formula; symmetry; theory; remark; result
Ba4HfSn3O12; R-3m; r2SCAN; -; reciprocal of the direction-averaged inverse hole effective mass 1.739 m0
Cs2CaCd2S4; C2/m; PBEsol; -; "reciprocal of the direction-averaged inverse hole effective mass 0.766 m0; Voigt–Reuss–Hill shear modulus 16.47 GPa; modulus of elasticity (Hill average) 41.66 GPa; νH 0.264; isotropic aggregate VP 3.440 km s⁻¹"
LiBaInCl6; P312; PBEsol; doubtful; reciprocal of the direction-averaged inverse hole effective mass 3.240 m0
InAl5P2As4; P1; PBEsol; -; reciprocal of the direction-averaged inverse hole effective mass 0.251 m0